Simulation summary

| Crystal | Space group | Case | Functional | Remark | Result | expt. |
|---|---|---|---|---|---|---|
| CO₂ (carbon dioxide) | R3̄c, No. 167 | 1 GPa | HSE06+D3 | - | computed band gap Eg 8.5 eV | - |
| MnRhPt₆ | I4/mmm, No. 139 | - | SevenNet-l3i5 (machine-learned potential) | - | modulus of rigidity (Hill average) 69.82 GPa; Young's modulus E in the Hill approximation 191.6 GPa; VRH Poisson's ratio 0.372; aggregate compressional wave velocity VP 4.364 km/s; vt (polycrystal) 1.968 km/s; Debye characteristic temperature from elastic data 266.2 K | - |
| YIn₃Ge₄O₁₄ | R3̄m, No. 166 | - | LAK | - | hole conductivity effective mass (directional harmonic mean) 1.532 mₑ | - |
| Nb4Si2BC | P312 | - | r²SCAN | - | volumetric mass density 6.601 g/cm3; mean nearest-neighbour (NN) spacing 2.332 Å; a-axis length 5.635 Å; c 12.37 Å; average of the 12 shortest interatomic distances from the Si site 2.950 Å | - |
| VTe (vanadium monotelluride) | Cmcm, No. 63 | - | PBE0-1/3 | - | net magnetic moment μ 0.0 μB/atom | - |
| ordered Bi₂S₀.₅Te₂.₅ | Cm, No. 8 | +2.25% [010]/[001] shear strain | LDA | - | computed band gap Eg 0.4 eV | - |
| Hf₈NiCo₃ | P4/mmm, No. 123 | - | r²SCAN | - | volume per atom 18 Å3/atom | - |
| Y₃PdIn₅ | P6̄2m, No. 189 | - | HSE06 | - | electronic density of states near the Fermi level (within about 0.2 eV) 0.247 states/eV per atom; modulus of rigidity (Hill average) 50.88 GPa; Young's modulus E in the Hill approximation 124.7 GPa; C11 134.6 GPa; C12 43.38 GPa; C13 49.88 GPa | - |
| ZrScC₄ | P6/mmm, No. 191 | - | WC | doubtful: it includes the strain energy of another functional's geometry | E_form 0.5 eV/atom | - |
| Ta₂MoS₂Se₄ | P3m1, No. 156 | - | LDA | - | E_form -0.9 eV/atom | - |
| SrAl2O4 | P21 | -0.5% biaxial strain in the (010) plane | r²SCAN | - | photon energy at which the absorption coefficient reaches 10 μm⁻¹ 6.408 eV; optical reflectance for 589 nm light 6.350 %; n at 589 nm 1.674; extinction coefficient k at 589 nm 0.000; n at 193 nm 1.998; extinction coefficient k at 193 nm 0.155 | unstrained SrAl2O4 (P21): refractive index = 1.663 (at 589 nm, greatest principal value) |
| TiSn₃S₆Se₂ | C2, No. 5 | - | GLLB-SC | - | computed band gap Eg 0.9 eV | - |